DD-RSH-CAM gives Ag_Zr in baddeleyite (zirconia) a ZPL (h⁺ capture at q = -3) of 3.24 eV, a structural relaxation energy after a defect of charge -3 captures a hole of 1.17 eV, a ⟨ħω⟩ (h⁺ capture, initial q = -3) of 59 meV, a S (Huang–Rhys, lower bound) for h⁺ capture at q = -3 of 19.6, a crossing-point barrier for nonradiative multiphonon hole capture by the center in charge state -3 of 0.92 eV and a peak photon energy emitted if hole capture by the -3 charge state is radiative of 2.07 eV.